Task: estimate the DFT (r2SCAN) result for tetragonal Ga2MnRh4Zn (P4/mmm).
Answer: zz component of the Mn electric-field-gradient tensor in its principal axis system 0.15 ×10²¹ V/m², asymmetry parameter of the electric field gradient at Mn 0.14, Mn quadrupolar coupling magnitude 1.23 MHz, highest nuclear quadrupole resonance frequency of manganese 0.367 MHz, zz component of the Rh electric-field-gradient tensor in its principal axis system 0.75 ×10²¹ V/m² and asymmetry parameter of the electric field gradient at Rh 0.82

Q: What does DFT (r2SCAN) give for the 119Sn Mössbauer spectrum of Ca2Pt4Sn3Bi (P-4m2)?
A: The mean isomer shift δ with respect to CaSnO3 or SnO2 is 1.71 mm/s.

Q: What does r2SCAN+U give for NaMoF4 (P21/c)?
A: The electron density-of-states effective mass is 7.2 m0, the conduction band effective density of states Nc at 300 K is 4.9e+20 cm⁻³, the ΔE to next CB (same spin) is 0.38 eV, the mh* is 4.1 m0, the DOS effective mass m*_DOS (holes) is 12 m0 and the VB effective density of states at 300 K is 1.1e+21 cm⁻³.

Q: What does DFT (r2SCAN) give for tetragonal AgCl6NaPd (P4_2nm)?
A: The formation energy per atom is -0.92 eV atom⁻¹.

Q: What does hybrid DFT (HSE06) give for orthorhombic Cu2O4Zn (Pbcm)?
A: The theoretical Eg is 1.71 eV.

Task: estimate the DFT (r2SCAN) result for monoclinic Au6Ba2BiZn (C2/m).
Answer: R at λ = 450 nm 52 %, R at λ = 550 nm 58 %, R at λ = 633 nm 60 % and R at λ = 650 nm 61 %

Task: estimate the r2SCAN+rVV10 result for monoclinic Cl8Na2PbPu (P2/m).
Answer: electron density-of-states effective mass 11 m0, conduction band effective density of states Nc at 300 K 9.7e+20 cm⁻³, ΔE to next CB (same spin) 0.22 eV, separation between the spin-up and spin-down conduction band minima 1.06 eV, mh* 1.0 m0 and DOS effective mass m*_DOS (holes) 3.5 m0

Task: estimate the DFT (r2SCAN) result for cubic Ca3MgZn (Pm-3m).
Answer: Bader volume averaged over Ca sites 19.0 Å3, Bader volume averaged over Mg sites 47.5 Å3 and Bader volume averaged over Zn sites 48.8 Å3

Task: estimate the DFT (r2SCAN) result for hexagonal Hf2NZn (P6_3/mmc).
Answer: second-order elastic constant C11 301 GPa, second-order elastic constant C12 78.2 GPa, second-order elastic constant C13 94.7 GPa, second-order elastic constant C33 249 GPa and second-order elastic constant C44 85.8 GPa

Q: What does DFT (r2SCAN) give for orthorhombic MgNZr3 (Pmmm)?
A: The cell volume per atom is 19.1 A^3/atom.

Q: What does DFT (r2SCAN) give for tetragonal Rh3ScZr2 (P4/mmm) (remark: metallic, and in good metals electrons carry most of the heat)?
A: The K/μ is 6.05, the longitudinal speed of sound is 4.78 km s⁻¹, the shear-wave speed cs is 1.76 km s⁻¹, the average elastic wave velocity vm is 2.00 km s⁻¹, the Debye temperature is 230 K and the amorphous limit of the lattice thermal conductivity is 0.69 W/(m K).

Task: estimate the r2SCAN+rVV10 result for RbRhIrSb2 (I-4m2).
Answer: cell volume per atom 25.8 A^3/atom

Task: estimate the DFT (r2SCAN) result for trigonal RuY2Zn6 (P-3m1).
Answer: real part of the dielectric function at 633 nm 0.64 and imaginary part of the relative permittivity at 633 nm 27

Task: estimate the DFT (r2SCAN) result for cubic CuMn5Se8 (F-43m).
Answer: second-order elastic constant C11 82.7 GPa, second-order elastic constant C12 61.4 GPa and second-order elastic constant C44 29.0 GPa

Q: What does DFT (r2SCAN) give for orthorhombic PdRh3Si2 (Pmc2_1)?
A: The average imaginary part of the interband relative permittivity (800–2500 nm) is 46.

Task: estimate the hybrid DFT (HSE06) result for orthorhombic Mn2O8WZr (Cmmm).
Answer: theoretical Eg 2.64 eV

Q: What does r2SCAN+U give for triclinic MnO24P6Ti5 (P1)?
A: The theoretical density is 3.23 g/cm³.

Q: What does DFT (r2SCAN) give for orthorhombic AlGa3IrSr (Pmma)?
A: The formation energy per atom is -0.59 eV atom⁻¹.

Task: estimate the r2SCAN shifted to the HSE06 gap result for orthorhombic ClO4PbTc (Pmn2_1).
Answer: direct absorption onset at α = 1 μm⁻¹ 3.92 eV, theoretical E_onset − Eg 0.19 eV, direct absorption onset at α = 10 μm⁻¹ 3.96 eV, direct-transition absorption coefficient α(589 nm) 0.00 per μm and ideal solar cell efficiency for a 0.5 μm thick absorber with direct absorption only 0.1 %

Task: estimate the r2SCAN shifted to the HSE06 gap result for tetragonal AuF4Sr (I4/mcm).
Answer: long-wavelength limit of the optical refractive index n∞ 1.63, high-frequency relative permittivity 2.66, refractive index at a wavelength of 589 nm 1.66, long-wavelength Δn 0.070, birefringence at a wavelength of 589 nm 0.097 and Vd 17

Task: estimate the r2SCAN+rVV10 result for orthorhombic Ag2Bi2Ca (Cmcm).
Answer: density of electronic states at εF 0.45 per eV per atom

Q: What does DFT (r2SCAN) give for NaRh(CO3)2 (R-3)?
A: The second-order elastic constant C11 is 207 GPa, the second-order elastic constant C12 is 57.9 GPa, the second-order elastic constant C13 is 46.5 GPa, the second-order elastic constant C33 is 73.8 GPa, the second-order elastic constant C44 is 32.3 GPa and the second-order elastic constant C14 is 17.9 GPa.

Task: estimate the DFT (r2SCAN) result for orthorhombic In2O5Si (Pnnm).
Answer: energy separation ΔE to the next valence band 0.00 eV

Task: estimate the DFT (r2SCAN) result for tetragonal As4Rh3Sr2 (P4mm).
Answer: real part of the dielectric function at 633 nm -2.1 and imaginary part of the relative permittivity at 633 nm 15